Computed values

Ca₆S₅ (C2/m, monoclinic) (at T = 300 K) was studied in r²SCAN+rVV10, where its phonon thermal conductivity in the a direction inside one 100 nm grain equals 7.4 W/m·K, its phonon thermal conductivity in the b direction inside one 100 nm grain equals 6.7 W/m·K and its lattice thermal conductivity along the c axis within a single 100 nm grain equals 7.5 W/m·K.
Within r²SCAN, HfH₂Te (R3m, rhombohedral) (at T = 300 K) is found to have a phonon thermal conductivity in the a direction inside one 100 nm grain of 5.4 W/m·K, a phonon thermal conductivity in the b direction inside one 100 nm grain of 5.4 W/m·K and a lattice thermal conductivity along the c axis within a single 100 nm grain of 3.8 W/m·K.
LaZn₂PN₄ (I4̄2m, tetragonal) (at T = 300 K) was studied in r²SCAN, where its phonon thermal conductivity in the a direction inside one 100 nm grain equals 5.3 W/m·K, its phonon thermal conductivity in the b direction inside one 100 nm grain equals 5.3 W/m·K and its lattice thermal conductivity along the c axis within a single 100 nm grain equals 3.8 W/m·K.
Within r²SCAN, LaCr₄Se₈ (R3̄m, rhombohedral) (at T = 600 K) (remark: metallic, and in good metals electrons carry most of the heat; the lattice part leaves out scattering by electrons, so may be too high) is found to have a phonon thermal conductivity in the a direction inside one 100 nm grain of 1.4 W/m·K, a phonon thermal conductivity in the b direction inside one 100 nm grain of 1.4 W/m·K and a lattice thermal conductivity along the c axis within a single 100 nm grain of 0.55 W/m·K.